DFT results

Compound, Symmetry, Theory, Remark, ΔE_f [eV atom⁻¹]
SrCa2WN4, Pmn21, PET-MAD-S 1.6 (machine-learned potential), -, -1.26
ordered Cd0.2Mg0.8O, I4/mmm, r2SCAN, -, -2.59
Hf3WS6Se2, C2/m, SevenNet-l3i5 (machine-learned potential), doubtful: it includes the strain energy of another functional's geometry, -1.19
GaAl3AsSb3, P3m1, r2SCAN, -, -0.27